Computed values

Formula	Space group	System	Theory	Remark	Defect formation energy relative to the lowest-energy Si site at the Cu-rich limit where a native defect becomes spontaneous [eV]	Defect formation energy relative to the lowest-energy Si site at the Al-rich limit where a native defect becomes spontaneous [eV]	Formation energy relative to the most stable Si site, at the midpoint of the chemical potential range [eV]
CuAl	C2/m	Si on Al's site, the 2d Al site, cell with β = 125°	DFT-r2SCAN	not checked against measurements	0.00	0.18	0.00